{"formula": "hydroxylated wurtzite ZnO(0001), with 5.6 bridging OH per nm²", "case": "surface O atom (bonded to H and 2 Zn; 0.2 Å above the adsorbate-free surface's top heavy atom) beside the adsorbed product of the step O-GaEt2* + H2O → O-GaEt(OH)* + C2H6 (earlier: GaEt3 binds at O-H and loses Et as C2H6), coverage 0.92 per nm²", "xc": "r²SCAN ΔSCF on r²SCAN+rVV10 geometries", "remark": "its lab check passed, but had no case like this; the slab has an unscreened polarization field; the product may have lower forms", "final-state relaxation term in BE(O 1s) − BE(substrate O 1s) [eV]": 1.04}